DFT results

## tetragonal K5(O2)Br3 (P4/mbm, No. 127), element: O
the Bethe-Salpeter equation for an X-ray absorption spectrum (on r2SCAN's bands) results
O K-edge XANES first-peak cross section (BSE): 5.43 Mb

## hexagonal Y4InN3 (P6_3/mmc, No. 194)
r2SCAN, harmonic results
frequency of the lowest-lying optic mode at the Brillouin-zone centre (r²SCAN, imaginary taken as negative): 36 1/cm
frequency of the top phonon branch at Γ at the r2SCAN level, ignoring LO-TO splitting: 509 1/cm
min. cell-doubling phonon freq. (r2SCAN, imaginary as negative): 21 1/cm
frequency of the most unstable phonon mode from r2SCAN (negative, or 0 if all modes are stable): 0 1/cm
r²SCAN maximum phonon frequency ω_max: 514 1/cm
phonon DOS centroid (r2SCAN): 251 1/cm

## tetragonal LiMgAgZnAs2 (P-4m2, No. 115)
DFT-r2SCAN results
net spin moment: 0.00 μB/atom

## CsRbCd2Br6 (R32)
r2SCAN+rVV10 results
ΔHf: -1.45 eV atom⁻¹

## Sc2PbN (P63/mmc)
DFT-PBEsol results
modulus of rigidity (G): 73 GPa
Young's modulus of elasticity: 179 GPa

## orthorhombic Cs2PbGe (Ibca, No. 73)
DFT-r2SCAN results
V/N: 44.0 A^3/atom

## orthorhombic KCaBr5 (Pnma, No. 62)
HSEsol results
ΔHf: -1.48 eV atom⁻¹

## cubic Hf2MoRe (Fm-3m, No. 225)
DFT-r2SCAN results
remark: the magnetic order is undecided
maximum local moment m_max: 0.26 Bohr magnetons
Js: 0.07 T
Fermi-level spin polarization magnitude: 17 %
E(lowest non-FM order) − E(FM): 2 meV per magnetic atom

## tetragonal YNi2Si2 (I4/mmm, No. 139)
DFT-r2SCAN results
ΔHf: -0.87 eV atom⁻¹

## triclinic Ag4Cd4Ga3AlTe6Se6 (P1, No. 1)
DFT-r2SCAN results
V/N: 29.0 A^3/atom

## Mn5SiO12 (Cmmm)
r2SCAN+U results
maximum local moment m_max: 2.52 Bohr magnetons
Js: 0.00 T
E(lowest non-FM order) − E(FM): -30.9 meV per magnetic atom

## Cs7Ag4 (C2/m)
DFT-PBEsol results
volumetric mass density: 2.73 g cm⁻³
decomposition energy ΔEd (compound minus competing phases): 47 meV/atom
total density of states (TDOS) at EF: 0.75 per eV per atom

## orthorhombic GeN (Cmc2_1, No. 36)
DD-r2SCANH with spin-orbit coupling results
calculated band gap: 2.35 eV

## orthorhombic LuSe2 (Immm, No. 71)
vdW-DF-cx results
volumetric mass density: 8.15 g cm⁻³
decomposition energy ΔEd (compound minus competing phases): 30 meV/atom
total density of states (TDOS) at EF: 0.32 per eV per atom

## monoclinic GdAlNb2O6 (C2, No. 5)
HSE06, on the structure from r2SCAN results
high-frequency dielectric constant (HSE06): 6.40

## B2 AgCl
r2SCAN+rVV10 results
remark: or more
minimum CB to CB+1 separation ΔE_min around the CBM: 5.00 eV
energy of the next band above the CBM at the same k-point, relative to the CBM: 5.00 eV

## tetragonal CdMnO2 (I-42d, No. 122)
r2SCAN+U results
V/N: 14.7 A^3/atom

## CaO (P63/mmc)
DFT-HSE06 results
calculated Eg (direct): 5.69 eV
volumetric mass density: 3.36 g cm⁻³
decomposition energy ΔEd (compound minus competing phases): 44 meV/atom
experiment: CaO (lime, cubic, Fm-3m): density 3.32 g/cm³; CaO (phase not stated): smallest direct gap 6.88 eV (2 K, at X)

## monoclinic LiCuCl4 (P2_1/c, No. 14)
r2SCAN's bands fitted to HSE06's (with spin-orbit coupling) results
HSE06+SOC band gap of the bands used: 1.51 eV

## Zr3Os2AuSb3 (Imm2), (031) surface
DFT-PBEsol results
remark: may be polar
E_surf: 1.60 J/m2

## rhombohedral KPt2S3 (R-3m, No. 166)
optB86b-vdW results
ΔHf: -0.71 eV atom⁻¹

## rhombohedral MoO3 (R3, No. 146), temperature: 900, bands: hse06, carriers: electrons, doping: 19
perturbation theory (r2SCAN) results
high-frequency dielectric constant used as input to AMSET: 5.2

## tetragonal Ti2O2Te (P4_2/nmc, No. 137)
r2SCAN+U results
volumetric mass density: 4.98 g cm⁻³
decomposition energy ΔEd (compound minus competing phases): 56 meV/atom

## monoclinic Tl2Ag2TeS(100) (P2_1/m, No. 11)
DFT-r2SCAN results
E_surf: 0.18 J/m2